Crystal & Space group & Case & Method & Result \\
\hline
Hg2CdTe2Se & Cmc21 & (100) surface & r2SCAN+rVV10 & surface energy σ 0.23 J/m^2 \\
Na8BeAl4Si7O24Cl2 & P-4 & - & HSE06 & calculated Eg 6.15 eV \\
elpasolite Rb2NaAlF6 & Fm-3m & - & DD-RSH-CAM with spin-orbit coupling & calculated Eg 13.90 eV \\
MgPd2Si & Pnma & - & r2SCAN+rVV10, from the Fermi surface & mean plasma frequency 4.16 eV \\